ωB97X-D3(BJ) run on gaseous CH2NMe2, name: dimethylaminomethyl radical finished: Hirshfeld charge on the CH2 group = -0.05 e, Hirshfeld charge on the N atom = -0.13 e, Hirshfeld charge on each CH3 group = 0.09 e, Hirshfeld spin population on the CH2 group = 0.69, Hirshfeld spin population on the N atom = 0.23, Hirshfeld spin population on each CH3 group = 0.04
ωB97X-D3(BJ) run on gaseous CH2OMe⁺, singlet, cation of: methoxymethyl radical finished: Hirshfeld charge on the CH2 group = 0.59 e, Hirshfeld charge on the O atom = 0.03 e, Hirshfeld charge on the CH3 group = 0.38 e